DFT results

1. tetragonal YCuBC (P4/nmm, #129), (100) surface, 7.1 Å film: DFT (LDA) DOS near E$_F$ (about ±0.2 eV) 0.412 states/eV per atom
2. orthorhombic NiTi (Pnma, #62), (100) surface, 10.2 Å film: HSEsol DOS near E$_F$ (about ±0.2 eV) 0.363 states/eV per atom
3. hexagonal BaAg$_2$ (P6/mmm, #191), (11$\bar{2}$0) surface, 14.4 Å film: mBEEF DOS near E$_F$ (about ±0.2 eV) 0.350 states/eV per atom
4. tetragonal BaPdP (I4$_1$md, #109): rev-vdW-DF2 DOS near E$_F$ (about ±0.2 eV) 0.588 states/eV per atom
5. TaNi3, (0001) film, about 13 Å thick, with Fe for the outermost Ni: DFT-PBEsol DOS near E$_F$ (about ±0.2 eV) 0.746 states/eV per atom, spin polarisation of the electronic states near the Fermi level -42.21 %, maximum local spin moment 1.684 Bohr magnetons
6. orthorhombic Sc$_3$Se (Cmcm, #63), (001) surface, 4.2 Å film: r2SCAN+D3(BJ)-ATM+SOC DOS near E$_F$ (about ±0.2 eV) 1.360 states/eV per atom
7. tetragonal Pt$_2$NiZn (I4/mmm, #139), (100) surface, 3.9 Å film: DFT-HSE06 DOS near E$_F$ (about ±0.2 eV) 0.299 states/eV per atom, spin polarisation of the electronic states near the Fermi level -5.00 %, maximum local spin moment 1.350 Bohr magnetons
8. tetragonal CaMgZn$_2$Al (I$\bar{4}$m2, #119): DFT-PBEsol DOS near E$_F$ (about ±0.2 eV) 0.513 states/eV per atom
9. hexagonal YNiSn (P$\bar{6}$2m, #189), (10$\bar{1}$0) surface, 6.2 Å film: DFT-r2SCAN DOS near E$_F$ (about ±0.2 eV) 0.730 states/eV per atom
10. L12 Pt3In (Pm-3m), (311) surface, 4.8 Å film: r2SCAN+SOC DOS near E$_F$ (about ±0.2 eV) 0.963 states/eV per atom
11. TaRu2Ge (I4/mmm), (100) surface, 10.3 Å film: DFT-r2SCAN DOS near E$_F$ (about ±0.2 eV) 0.704 states/eV per atom
12. trigonal Ba$_2$Ag (P$\bar{3}$m1, #164), (10$\bar{1}$0) surface, 4.1 Å film: TM DOS near E$_F$ (about ±0.2 eV) 2.003 states/eV per atom